First-principles data

| Compound | Symmetry | System | Functional | Result |
|---|---|---|---|---|
| GeS2 | P42/nmc | at 4 GPa | HSE06+D3 | calculated minimum direct band gap 2.636 eV; hole effective mass mh* harmonically averaged over directions 1.093 m0 |
| V2CO | P63/mmc | +3.6% shear strain between [0001] and [1-100] | DFT-r2SCAN | density of states N(E) averaged over approximately EF ± 0.2 eV 0.556 states/eV per atom; ΔE vs. the undeformed cell 3.629 meV/atom; shear stress 3.472 GPa |